Computed values

Within GAM, the (110) facet of Pb$_5$SSe$_2$Te$_2$ [I4mm] (8.8 Å film) is found to have a conduction band minimum below the vacuum level of 3.58 eV.